Calculated properties

| Compound | Case | Theory | Remark | O K-edge absorption onset shift relative to the same atom without the defect [eV] | O K-edge absorption centroid shift relative to the same atom without the defect [eV] |
|---|---|---|---|---|---|
| InGaZnO4 with an amorphous structure | O atom (neighbours Ga at 1.91 Å (which has 5 O), In at 2.11 Å (5 O), In at 2.15 Å (6 O); 2.41 Å from the defect) at an O vacancy (charge 0; the missing O was bonded to 1 In and 3 Ga; nearest metals Ga at 1.8 Å, Ga at 2.3 Å, Ga at 2.3 Å, In at 2.4 Å and Ga at 3.6 Å) | LAK with a full core hole on r²SCAN geometries | such values missed their lab check; a learned potential made the glass; it may ionize in a larger cell | -0.28 | -0.02 |